DFT results

| Formula | Case | Functional | Result |
|---|---|---|---|
| InGaAs2 | PKA on the As sublattice, ZB with CuAu ordering, 2 Ga + 2 In nearest neighbours, 144-atom cell, 0 K, PKA direction [0.53 -1 -0.79], 57° off the nearest-neighbour bond, straight-line miss distance 1.5 Å at the In atom 4.7 Å ahead, single run at 11.9 eV | r2SCAN molecular dynamics | PKA displacement at t = 62.29 fs 2.82 Å; PKA displacement at t = 92.08 fs 3.56 Å; PKA displacement at t = 135.87 fs 4.29 Å; PKA displacement at t = 203.37 fs 4.90 Å; PKA displacement at t = 300.87 fs 5.75 Å; PKA displacement at t = 450.87 fs 5.77 Å |
| MoS2 | PKA on the Mo sublattice, polytype 2H, knock-on atom with 6 bonds to S, 150-atom box at 0 K, r2SCAN+rVV10 cell parameters, knock-on direction roughly 3° from [0001] and 48° away from heading toward a bonded neighbor, S atom 4.7 Å ahead lying 0.2 Å off the launch axis, initial kinetic energy 15.7 eV, one simulation | r2SCAN molecular dynamics | PKA displacement at t = 7.09 fs 0.39 Å; PKA displacement at t = 9.24 fs 0.50 Å; PKA displacement at t = 13.87 fs 0.72 Å; PKA displacement at t = 22.34 fs 1.04 Å; PKA displacement at t = 32.88 fs 1.33 Å; PKA displacement at t = 44.96 fs 1.61 Å |